Simulation summary

monoclinic Ti4C2O (101) [C2/m, monoclinic]
functional: DFT-r2SCAN
workfunction: 3.3 eV

trigonal Ti2Re (01-11) [P-3m1, trigonal]
functional: DFT-r2SCAN
workfunction: 4.5 eV

orthorhombic Ti3BO (810) [Pnma, orthorhombic]
functional: DFT-r2SCAN
workfunction: 3.3 eV

orthorhombic WMoOsB (010) [Cmc2_1, orthorhombic]
functional: DFT-r2SCAN
workfunction: 5.0 eV

orthorhombic TaNbN3 (013) [Pmmn, orthorhombic]
functional: DFT-r2SCAN
workfunction: 4.7 eV

tetragonal TaNiPd2 (111) [I4/mmm, tetragonal], without spin polarization
functional: DFT-r2SCAN
workfunction: 4.5 eV

orthorhombic YPtAu2 (001) [Pmmn, orthorhombic]
functional: DFT-r2SCAN
workfunction: 4.7 eV

hexagonal Ta3VP4 (10-14) [P6_3/mmc, hexagonal]
functional: DFT-r2SCAN
workfunction: 4.2 eV

KC6 [P63/mmc], (0001) surface
functional: DFT-r2SCAN
workfunction: 2.5 eV

tetragonal Ta9TlGaTe4 (001) [P4/mmm, tetragonal]
functional: DFT-r2SCAN
workfunction: 3.0 eV

orthorhombic Ac3AgS2 (101) [Cmcm, orthorhombic]
functional: r2SCAN+rVV10
workfunction: 2.5 eV

hexagonal LiBC (0001) [P6_3/mmc, hexagonal]
functional: DFT-r2SCAN
workfunction: 1.5 eV

Hf2Zr5B4N4 [P63/mmc], (0001) surface
functional: DFT-r2SCAN
workfunction: 4.6 eV

Ca2Th3Ge3 [P63/mcm], (0001) surface
functional: DFT-PBEsol
workfunction: 2.4 eV

orthorhombic TaNb2Re3 (100) [Cmmm, orthorhombic]
functional: DFT-r2SCAN
workfunction: 4.7 eV

orthorhombic TaWSi3P (010) [Amm2, orthorhombic]
functional: DFT-r2SCAN
workfunction: 4.2 eV

Lu2ZrN2 [P-3m1], (10-12) surface
functional: r2SCAN+rVV10
workfunction: 2.9 eV

rhombohedral Au3Ti8N6 (0001) [R3m, rhombohedral]
functional: DFT-r2SCAN
workfunction: 4.3 eV

hexagonal MnRu3 (10-10) [P6_3/mmc, hexagonal]
functional: DFT-r2SCAN
workfunction: 4.6 eV

tetragonal RuIr2Ge7 (110) [I4/mmm, tetragonal]
functional: DFT-r2SCAN
workfunction: 4.6 eV

PdPt3Bi4 [P-3m1], (11-20) surface
functional: DFT-PBEsol
workfunction: 4.4 eV

monoclinic NaCo3O6 (001) [C2/m, monoclinic]
functional: DFT-PBEsol
workfunction: 3.2 eV

tetragonal YCo2P2 (101) [I4/mmm, tetragonal]
functional: DFT-r2SCAN
workfunction: 4.8 eV

orthorhombic HfTi2Al (010) [Cmcm, orthorhombic]
functional: DFT-r2SCAN
workfunction: 4.1 eV

purple plague (AuAl2) [Fm-3m, cubic], (111) surface
functional: DFT-r2SCAN
workfunction: 4.5 eV

Cs2AuH2 [R-3m], (01-18) surface
functional: r2SCAN+rVV10
workfunction: 1.5 eV

orthorhombic La6Rh5 (011) [Pnnm, orthorhombic]
functional: DFT-r2SCAN
workfunction: 2.7 eV

tetragonal Rh3Cu (112) [I4/mmm, tetragonal]
functional: DFT-r2SCAN
workfunction: 5.1 eV

monoclinic Zr4Ni2In5 (001) [P2/m, monoclinic], without spin polarization
functional: DFT-r2SCAN
workfunction: 4.3 eV

BaIrAs2 [Cmcm], (131) surface
functional: DFT-r2SCAN
workfunction: 3.4 eV

trigonal ordered TaSe0.25S1.75 (0001) [P-3m1, trigonal]
functional: r2SCAN+rVV10
workfunction: 6.0 eV

tetragonal NiRh3Pt2 (001) [P4/mmm, tetragonal]
functional: DFT-r2SCAN
workfunction: 4.3 eV